Simulation summary

According to HSE06 hybrid DFT, the yttrium–nitrogen complex ($\mathrm{Y_{Hf}}$–$\mathrm{N_{O}}$) in monoclinic HfO$_{2}$ in P2$_{1}$/c (charge +3, spin 1/2, on the O site with 3 Hf at a mean 2.08 Å, about C1 symmetry, nucleus: Hf with 7 O at 2.03 to 2.31 Å, 3.08 Å from the atom with the most spin) (remark: the isotropic part lacks core polarization) has a ¹⁷⁷Hf Fermi contact hyperfine interaction of 21.2 MHz and a ¹⁷⁷Hf anisotropic hyperfine parameter b (A∥ = a + 2b) of 1.95 MHz.